Crystal	Symmetry	System	Method	Remark	Result
Sr2IrGe	Amm2, #38	neutral Ir self-interstitial, cell size N_atoms = 32	PBEsol	-	electronic DOS in a window of about ±0.4 eV centered on the Fermi energy 0.605 states/eV per atom
Cd6SSe4Te	C2, #5	(100)-oriented surface, thickness t = 6.5 Å	Stillinger-Weber (force field)	-	γ_surf 0.76 J/m^2
ScZr4N5	-	(110)-oriented film, slab thickness ca. 10 Å, Miller indices {210} in the underlying cubic lattice, C substitution at the outermost N positions	PBEsol	-	calculated electronic band gap 0.00 eV
Bi3CuGeSe7	P63, #173	-	r2SCAN	doubtful	electron band mass 0.42 mₑ
TiNi4Cu	F-43m, #216	neutral Cu vacancy, cell size N_atoms = 24	r2SCAN	-	electronic DOS in a window of about ±0.4 eV centered on the Fermi energy 0.753 states/eV per atom
TaSSe	-	As substituting for S in a sheet, 1 in 12	LDA	doubtful: it includes the strain energy of another functional's geometry	substitutional energy 2.52 eV
Sb8Te3	C2/m, #12	S substitutional on Te (6-fold site), 1/9 substitution	LDA	doubtful	electronic DOS in a window of about ±0.4 eV centered on the Fermi energy 0.186 states/eV per atom
NaRhS2	P-3m1, #164	(11-20)-oriented surface, thickness t = 10.8 Å	PBEsol	-	CBM depth below vacuum 4.30 eV